Calculated properties

## AgCu<sub>4</sub>Zn<sub>5</sub> in P4/mmm, (110) surface plane, 4.0 Å thick film
r2SCAN+D3(BJ)-ATM results
work function Φ: 4.44 eV

## Ba<sub>2</sub>O<sub>6</sub>SrTa in C2/m, (010) surface plane, 9.1 Å thick film
DFT (r2SCAN) results
work function Φ: 5.53 eV

## MnFe2Co3 in Cmmm, (010) surface, 6.0 Å film
SOGGA results
work function Φ: 4.91 eV

## Mg2Pd4Sn3, (001) film, about 9 Å thick ({0001} on the underlying hexagonal axes)
HSE12s results
work function Φ: 4.76 eV